According to DFT-r2SCAN, YbIr2 in Fd-3m has an optical reflectivity R at 450 nm of 71 %, an optical reflectivity R at 550 nm of 70 %, an optical reflectivity R at 633 nm of 71 % and an optical reflectivity R at 650 nm of 70 %.

According to r2SCAN+rVV10, Yb$_2$Se$_3$ in Fddd, #70 has a dip reflectance of 9 %.